Calculated properties

Crystal & Space group & Case & Functional & Remark & Result & experiment \\
\hline
inverse perovskite Ca$_3$PbO & - & - & r2SCAN+rVV10 & - & net magnetization 0.00 μ_B/atom & - \\
CsSnF$_3$ (cesium tin fluoride) & R3m & - & r2SCAN+rVV10 & - & net magnetization 0.00 μ_B/atom & - \\
Na$_2$Li(NO$_3$)$_3$ & Cc & - & r2SCAN & - & ρ$_{calc}$ 2.33 g/cm³; formation energy ΔE$_{cp}$ relative to the most competing phases 8 meV atom⁻¹; cohesive energy 3.91 eV atom⁻¹ & - \\
ThTe3 & P21/m & - & derived from G₀W₀@r2SCAN & - & calculated G0W0 band gap 1.28 eV & - \\
Ba$_3$Ta$_6$Si$_4$O$_{26}$ & P-62m & - & r2SCAN & - & ρ$_{calc}$ 6.15 g/cm³; cohesive energy 6.98 eV atom⁻¹ & - \\
cesium silver palladium chloride Cs$_2$AgPdCl$_5$ & P4/mmm & - & HSE06 & - & calculated band gap E$_g$ 2.19 eV & - \\
thallium copper scandium chloride Tl$_2$CuScCl$_6$ & Fm-3m & - & r2SCAN & - & ρ$_{calc}$ 4.89 g/cm³; cohesive energy 3.56 eV atom⁻¹ & - \\
λ-lanthanum borate & - & - & r2SCAN+rVV10 & - & ρ$_{calc}$ 5.37 g/cm³; formation energy ΔE$_{cp}$ relative to the most competing phases -74 meV atom⁻¹; cohesive energy 7.21 eV atom⁻¹ & LaBO3 (high-temperature monoclinic, P21/m): density = 5.12 g/cm³ (X-ray density) \\
Cu$_2$TeI & P4mm & - & r2SCAN+rVV10 & - & volume per atom 25.1 A^3/atom & - \\
LiTiAl$_6$ intermetallic & Fm-3m & - & PBEsol with the coupling to phonons & - & γ 6.68 mJ/(mol K²) & - \\
RbBr2 & I4/mmm & - & r2SCAN+rVV10 & - & lowest optical phonon frequency ω$_{opt}$(Γ) 23 cm^-1; top of the phonon spectrum at Γ with the LO–TO correction applied 223 cm^-1 & - \\
potassium cadmium vanadium oxide KCd$_4$V$_3$O$_{12}$ & C2/c & - & HSE06 & - & calculated minimum vertical gap between the valence and conduction bands 4.11 eV & - \\
sodium samarium titanium oxide NaSmTiO$_4$ & P4/nmm & - & r2SCAN & - & ρ$_{calc}$ 5.35 g/cm³; formation energy ΔE$_{cp}$ relative to the most competing phases 9 meV atom⁻¹ & - \\
Rb4Ta3SbO12 & R3m & - & G0W0 with spin-orbit coupling & - & calculated band gap E$_g$ 4.27 eV & - \\
lutetium hafnium selenide Lu$_2$HfSe$_4$ & Cmmm & - & r2SCAN+rVV10 & - & net magnetization 0.00 μ_B/atom & - \\
cesium indium telluride CsInTe$_2$ & I4/mcm & gap: HSE06, wavelength: 589, thickness: 500 & r2SCAN+rVV10 with independent particles and HSE06's gap, where absorption reaches 1 per μm & by direct transitions alone, 0.80 eV above the indirect gap & photon energy at which the absorption coefficient reaches 1 μm⁻¹ 2.73 eV & - \\
Na$_2$Ti$_2$As$_2$H & I4/mmm & - & r2SCAN+rVV10 & - & volume per atom 17.3 A^3/atom & - \\
Ca3AsCl3 & Pm-3m & - & r2SCAN & - & formation energy from the elements -2.32 eV atom⁻¹ & - \\
Pd2TeI2 & I41/amd & - & r2SCAN+rVV10 & - & ρ$_{calc}$ 4.82 g/cm³; formation energy ΔE$_{cp}$ relative to the most competing phases 160 meV atom⁻¹; cohesive energy 3.02 eV atom⁻¹ & - \\
LiPt$_2$Be intermetallic & P4/mmm & - & phonons alone in r2SCAN, at 300 K & - & r2SCAN electron mean free path at 300 K 30.6 nm & - \\
ScPt$_5$Al$_2$ intermetallic & I4/mmm & - & r2SCAN & - & volume per atom 15.1 A^3/atom & - \\
HfReTc intermetallic & Imma & - & r2SCAN & - & volume per atom 16.9 A^3/atom & - \\
CrSeBr (chromium selenide bromide) & Pmmn & transition: Curie & r2SCAN+rVV10 fit to orders & - & paramagnetic Curie temperature θ$_p$ by total-energy mapping of magnetic orders 336 K; spin-wave bandwidth (total-energy mapping method) 80 meV; spin wave stiffness coefficient from exchange constants fitted to spin configurations 63 meV Å² & - \\
Heusler Ni2NbGa & Fm-3m & - & r2SCAN & - & formation energy from the elements -0.36 eV atom⁻¹ & - \\